- bare W(110), reaction [C3H4F3S]* + HfCl4 → Cl* + [C3H4F3S]HfCl3 at a full inhibitor layer of CF3C2H4SH (bound by CF3C2H4SH → C3H4SF3* + ½ H2; 6.1 per nm²), 1.48 nm² cell, gas at 10 Pa: transition-state theory on rev-vdW-DF2//r2SCAN+rVV10 (remark: not checked against measurements; a structure isn't fully relaxed; from a constrained structure, not a true saddle; with estimated vibrations) log10 of the rate constant from the adsorbed state in s⁻¹ at 250 °C -36.0
- bare Ru(0001) slab, reaction [C6H5O3P]H* + Ru(EtCp)2 → [C6H5O3P]Ru(EtCp)* + EtCpH (Ru(EtCp)2 = bis(ethylcyclopentadienyl)ruthenium) at a full inhibitor layer of phenylphosphonic acid (bound by PhPO3H2 → PC6H6O3* + ½ H2; 1.9 per nm²), 1.57 nm² cell, gas at 10 Pa: transition-state theory on r2SCAN+rVV10 (remark: not checked against measurements; with estimated vibrations) Arrhenius activation energy for product desorption into the gas phase at 250 °C 2.13 eV, log10 of the product desorption prefactor in s⁻¹ (250 °C) 18.7, log10[k_des(product) (s⁻¹)] at 250 °C -1.8